DFT results

formula  symmetry  case  theory  defect formation energy [eV]
rhombohedral TiMgN2  R32  neutral V(N) defect, N-rich  DFT (r2SCAN)  2.8